Simulation summary

## W(110), with half a layer of O in threefold hollows (2×1), surface W atom (bonded to H, O and 10 W, and to S of the adsorbate; 1.1 Å below the adsorbate-free surface's top heavy atom) beside reacted EtSH (split into C2H5S (on W) and H (on W)), coverage 0.88 per nm²
r²SCAN+rVV10 results
remark: other products may be lower
bond length W-H: 1.84 Å
bond length W-O: 2.13 Å
shortest bond length W-W: 2.68 Å
longest bond length W-W: 3.27 Å
bond length W-S (to the adsorbate): 2.50 Å